DFT results

LAK on r²SCAN geometries predicts that an O atom (bonded to 3 In and 1 Ga; 3.66 Å from the defect) at an O vacancy (charge +2; the missing O was bonded to 2 In and 2 Ga; nearest metals Ga at 2.0 Å, Ga at 2.1 Å, In at 2.6 Å, In at 2.7 Å and In at 3.6 Å) in a-InGaO (In:Ga = 3:1) (remark: such values missed their lab check; a learned potential made the glass) has a NQCC C_Q for ¹⁷O of -1.51 MHz.
HSE06 on r²SCAN geometries gives an O atom (neighbours In at 2.07 Å (which has 4 O), In at 2.14 Å (5 O), In at 2.19 Å (6 O), In at 2.25 Å (5 O); 2.76 Å from the defect) at interstitial H (charge -1; as H on metal; nearest metals In at 1.9 Å, In at 2.8 Å, In at 2.8 Å, In at 3.1 Å and In at 3.5 Å) in a-In2O3 (remark: such values missed their lab check; a learned potential made the glass; usually not the lowest form at this charge) a NQCC C_Q for ¹⁷O of -2.80 MHz and an asymmetry parameter of the nuclear quadrupole interaction of 0.73.